Computed values

Formula, System, Method, Remark, "Bulk energy difference ΔE, parent phase minus monoclinic (P21/c) phase [meV per cation]"
a free-standing (110) film of 6 cation layers cut from tetragonal (P42/nmc) ZrO2, "indexed on a 3.6 × 3.6 × 5.2 Å cell, with 1 × (O added as a peroxide) on each face per 26 Å² cell", r2SCAN on r2SCAN+rVV10 geometries, not checked against measurements, 79.8
a free-standing (111) film of 2 cation layers cut from polar orthorhombic (Pca21) Hf0.5Zr0.5O2, "polar axis c, Hf and Zr in alternate planes, 1×2 cell, with 1 × (O²⁻ added on the positive face and O²⁻ taken off on the negative face) per 91 Å² cell", one-shot HSE06 on r2SCAN+rVV10 orbitals and geometries, not checked against measurements, 66.1
"free-standing (101)-oriented film of polar orthorhombic HfO2 (Pmn21, 2 cation layers thick)", "indexed using lattice constants 3.4 × 5.1 × 3.8 Å, uncoated, each face named for its polarity prior to relaxation", r2SCAN+rVV10, not checked against measurements, 109.9